Crystal; Space group; Case; Theory; Result
TiRuAgAl; I-4m2; (1 0 0)-oriented surface, d_slab = 3.7 Å; DFT (r2SCAN); "average distance from each atom to its closest neighbor 2.513 angstrom; separation of the film's two opposite outermost atomic planes 2.601 angstrom; minimum distance between any two atoms 2.388 angstrom"
Ti2Mo; I4/mmm; (0 0 1)-oriented surface, d_slab = 4.7 Å; DFT (r2SCAN); "average distance from each atom to its closest neighbor 2.671 angstrom; separation of the film's two opposite outermost atomic planes 2.801 angstrom; minimum distance between any two atoms 2.671 angstrom"
Au2Ag3; -; (0001) thin film, thickness ≈ 12 Å, indexed as {111} in the underlying cubic cell, Pd substituted for the outermost Ag; DFT (PBEsol); "average distance from each atom to its closest neighbor 2.798 angstrom; vertical distance between the top and bottom atoms 9.107 angstrom; distance from a substituted site to the nearest host atom in the film 2.784 angstrom"
Fe4CoGa; P4/mmm; (1 1 0)-oriented surface, d_slab = 8.1 Å; DFT (r2SCAN); "average distance from each atom to its closest neighbor 2.416 angstrom; separation of the film's two opposite outermost atomic planes 7.166 angstrom; minimum distance between any two atoms 2.362 angstrom"
Ni2TeSe3; R-3m; isolated sheet, 2-layer; r2SCAN+D3(BJ); "average distance from each atom to its closest neighbor 2.400 angstrom; vertical distance between the top and bottom atoms 8.536 angstrom; average spacing between adjacent layers 5.462 angstrom"
Ti5TaCo6; -; (010) thin film, thickness ≈ 12 Å, indexed as {110} in the underlying cubic cell, Ir substituted for the outermost Co; DFT (PBEsol); "average distance from each atom to its closest neighbor 2.552 angstrom; vertical distance between the top and bottom atoms 11.01 angstrom; distance from a substituted site to the nearest host atom in the film 2.541 angstrom"
Zr3Co2PdAl3; P-62m; (10-10)-oriented surface, d_slab = 12.0 Å; DFT (r2SCAN); "average distance from each atom to its closest neighbor 2.548 angstrom; separation of the film's two opposite outermost atomic planes 10.69 angstrom; minimum distance between any two atoms 2.484 angstrom"
TiCl2; R3m; sheet, 1 layer; r2SCAN+D3(BJ); "average distance from each atom to its closest neighbor 2.454 angstrom; vertical distance between the top and bottom atoms 3.163 angstrom; a 3.250 angstrom"
FeCo5; -; (010) film, about 10 Å thick, with Ni for the outermost Co; DFT (PBEsol); "average distance from each atom to its closest neighbor 2.408 angstrom; vertical distance between the top and bottom atoms 8.634 angstrom; distance from a substituted site to the nearest host atom in the film 2.408 angstrom"
DyAu2In; Fm-3m; (1 1 0)-oriented surface, d_slab = 9.8 Å; DFT (PBEsol); "average distance from each atom to its closest neighbor 2.941 angstrom; separation of the film's two opposite outermost atomic planes 7.435 angstrom; minimum distance between any two atoms 2.924 angstrom"
Rh3Al; I4/mmm; (1 0 0)-oriented surface, d_slab = 5.7 Å; DFT (r2SCAN); "average distance from each atom to its closest neighbor 2.611 angstrom; separation of the film's two opposite outermost atomic planes 3.755 angstrom; minimum distance between any two atoms 2.592 angstrom"
CeO; Fm-3m; (110) surface, 12.2 Å film; DFT (r2SCAN); "average distance from each atom to its closest neighbor 2.419 angstrom; separation of the film's two opposite outermost atomic planes 10.45 angstrom; minimum distance between any two atoms 2.351 angstrom"
Hf2Zr3N4; P-3m1; (10-11) surface, 5.4 Å film; DFT (r2SCAN); "average distance from each atom to its closest neighbor 2.142 angstrom; separation of the film's two opposite outermost atomic planes 4.619 angstrom; minimum distance between any two atoms 2.030 angstrom"
IrCo4Ni3; P3m1; (11-20)-oriented surface, d_slab = 6.3 Å; DFT (PBEsol); "average distance from each atom to its closest neighbor 2.372 angstrom; separation of the film's two opposite outermost atomic planes 5.119 angstrom; minimum distance between any two atoms 2.302 angstrom"
IrZnGa; P-62m; (10-10)-oriented surface, d_slab = 14.4 Å; DFT (r2SCAN); "average distance from each atom to its closest neighbor 2.557 angstrom; separation of the film's two opposite outermost atomic planes 12.31 angstrom; minimum distance between any two atoms 2.476 angstrom"
AuSnAs; C2; (1 0 0)-oriented surface, d_slab = 6.7 Å; DFT (r2SCAN); "average distance from each atom to its closest neighbor 2.533 angstrom; separation of the film's two opposite outermost atomic planes 4.420 angstrom; minimum distance between any two atoms 2.464 angstrom"
Cr2InCl6; P-31m; (11-20) surface, 9.3 Å film; DFT (r2SCAN); "average distance from each atom to its closest neighbor 2.413 angstrom; separation of the film's two opposite outermost atomic planes 8.986 angstrom; minimum distance between any two atoms 2.313 angstrom"
Ti6Co5Cu; Immm; (0 0 1)-oriented surface, d_slab = 18.8 Å; DFT (PBEsol); "average distance from each atom to its closest neighbor 2.488 angstrom; separation of the film's two opposite outermost atomic planes 16.90 angstrom; minimum distance between any two atoms 2.352 angstrom"
Mg2Sn2GeO8; C2/m; (1 0 0)-oriented surface, d_slab = 10.0 Å; hybrid DFT (HSE06); "average distance from each atom to its closest neighbor 1.910 angstrom; separation of the film's two opposite outermost atomic planes 8.492 angstrom; minimum distance between any two atoms 1.821 angstrom"
BaLaNi2As2; P-3m1; (11-20) surface, 6.2 Å film; DFT (r2SCAN); "average distance from each atom to its closest neighbor 2.587 angstrom; separation of the film's two opposite outermost atomic planes 4.617 angstrom; minimum distance between any two atoms 2.298 angstrom"
Sr4SbBr5; C2/m; (010) surface, 6.9 Å film; DFT (r2SCAN); "average distance from each atom to its closest neighbor 3.084 angstrom; separation of the film's two opposite outermost atomic planes 5.951 angstrom; minimum distance between any two atoms 3.022 angstrom"
RuCoCu; -; (10-10) thin film, about 9 Å thick, with platinum in place of the outermost copper; DFT (PBEsol); "average distance from each atom to its closest neighbor 2.451 angstrom; vertical distance between the top and bottom atoms 8.230 angstrom; distance from a substituted site to the nearest host atom in the film 2.537 angstrom"
Fe2GeO5; Cmcm; (0 0 1)-oriented surface, d_slab = 9.4 Å; DFT (r2SCAN); "average distance from each atom to its closest neighbor 1.857 angstrom; separation of the film's two opposite outermost atomic planes 7.716 angstrom; minimum distance between any two atoms 1.738 angstrom"
SrPd2In; P63/mmc; (10-10)-oriented surface, d_slab = 4.0 Å; DFT (r2SCAN); "average distance from each atom to its closest neighbor 2.716 angstrom; separation of the film's two opposite outermost atomic planes 3.320 angstrom; minimum distance between any two atoms 2.690 angstrom"